{"formula": "ilmenite-type magnesium metastannate", "sg": "R-3", "case": "lithium-on-magnesium substitution, 1 in 8", "xc": "PET-OMat-S (machine-learned potential)", "ΔE_sub [eV]": 2.8}